Simulation summary

Calculations on Nb2TiTaO8 (Pmmm) with r²SCAN (remark: doubtful: the cell and its end members may not have kept one structure) yield an energy of mixing from TaNb3O8 and TaTi3O8 in the Pmmm structure of -1.453 meV/atom.
With r²SCAN, we obtain for a neutral Ta vacancy (14-fold site) in Ta2Ag (Cmmm) (36-atom cell) a mean outward shift of the defect site's first shell of neighbours of -0.053 Å and a largest shift of a host atom of 0.270 Å.